Computed values

crystal & case & method & net atomic charge of K from Bader analysis, defect charge state -1 [e] & net atomic charge of K from Bader analysis, defect charge state -3 [e] \\
\hline
tetragonal perovskite lead(II) titanate & K at the Ti position & DFT-r2SCAN & 0.80 & 0.78 \\